C$_{2}$CuGaTi$_{4}$ in P-6m2 / DFT-r2SCAN / mean atomic volume: 13.3 Å³/atom
Fe$_{4}$VW in P-3m1 / DFT-r2SCAN / mean atomic volume: 12.8 Å³/atom